DFT results

(Sr, Zr)-codoped w-GaN with Sr on 4.17% and Zr on 4.17% of cation sites, fully relaxed, single Ga₄₄Sr₂Zr₂N₄₈ SQS by r2SCAN+rVV10 -> average AIM (Bader) charge of Ga 1.65 e, average AIM (Bader) charge of Sr 1.44 e, average AIM (Bader) charge of Zr 2.32 e, average AIM (Bader) charge of N -1.67 e
Yb-substituted GaN in the rocksalt structure (Yb cation-site fraction 33.3%), fully relaxed, single Ga₃₂Yb₁₆N₄₈ SQS by r2SCAN+rVV10 -> average AIM (Bader) charge of Ga 1.63 e, average AIM (Bader) charge of Yb 1.97 e, average AIM (Bader) charge of N -1.75 e
Ga-Ta co-doped m-Hf₀.₅Zr₀.₅O₂ (P21/c), 12.5 cat% Ga and 12.5 cat% Ta, fully relaxed, single Hf₁₂Zr₁₂Ga₄Ta₄O₆₄ SQS by r2SCAN+rVV10 -> average AIM (Bader) charge of Ga 2.02 e, average AIM (Bader) charge of Hf 2.72 e, average AIM (Bader) charge of Zr 2.68 e, average AIM (Bader) charge of Ta 3.03 e, average AIM (Bader) charge of O -1.33 e
Ga-substituted Al₀.₈₃Sc₀.₁₇N in the rocksalt structure (Ga cation-site fraction 33.3%), fully relaxed, single Al₂₄Ga₁₆Sc₈N₄₈ SQS by r2SCAN+rVV10 -> average AIM (Bader) charge of Ga 1.74 e, average AIM (Bader) charge of Sc 1.91 e, average AIM (Bader) charge of Al 2.53 e, average AIM (Bader) charge of N -2.16 e
Nd-substituted GaN in the layered hexagonal phase, kept flat, with Nd at 33.3% cation-site occupancy, fully relaxed, single Ga₃₂Nd₁₆N₄₈ SQS by r2SCAN+rVV10 -> average AIM (Bader) charge of Ga 1.59 e, average AIM (Bader) charge of Nd 1.89 e, average AIM (Bader) charge of N -1.69 e
monoclinic (P21/c) Hf0.5Zr0.5O2 with Ga on 3.12% of the cation sites and F on 1.56% of the anion sites, stress-free, one quasi-random Zr16Hf15GaO63F cell by r2SCAN+rVV10 -> average AIM (Bader) charge of Ga 2.03 e, average AIM (Bader) charge of Hf 2.72 e, average AIM (Bader) charge of Zr 2.69 e, average AIM (Bader) charge of O -1.35 e, average AIM (Bader) charge of F -0.80 e
wurtzite AlN doped with 66.7% Ga on the cation sites, fully relaxed, single Ga₃₂Al₁₆N₄₈ SQS by r2SCAN+rVV10 -> average AIM (Bader) charge of Ga 1.67 e, average AIM (Bader) charge of Al 2.50 e, average AIM (Bader) charge of N -1.94 e
wurtzite GaN doped with 8.33% Sb on the cation sites, fully relaxed, single Ga₄₄Sb₄N₄₈ SQS by r2SCAN+rVV10 -> average AIM (Bader) charge of Ga 1.66 e, average AIM (Bader) charge of Sb 1.54 e, average AIM (Bader) charge of N -1.65 e